an optimally tuned hybrid (PBE-based, with a spin-orbit correction) run on Al₃AsP₂ in Cmc2₁ finished: calculated energy difference ΔE_g between the smallest direct and fundamental band gaps using the optimally tuned (OT) hybrid = 0.31 eV